First-principles data

HSE06 gives a vacancy–sulfur defect pair (Va_Al–S_N) in 2H-AlN (charge -1, spin 1/2, about C1 symmetry, nucleus: Al with 4 N at 1.87 to 1.90 Å, 1.87 Å from the atom with the most spin) a quadrupole coupling eQVzz/h of ²⁷Al of 3.93 MHz, a field-gradient asymmetry η of 0.66, a net spin on the atom (in its Voronoi cell) of 0.001 electrons, a net s spin on the atom (in its PAW sphere) of -0.003 electrons, a net p spin on the atom (in its PAW sphere) of -0.005 electrons and a net d spin on the atom (in its PAW sphere) of 0.005 electrons.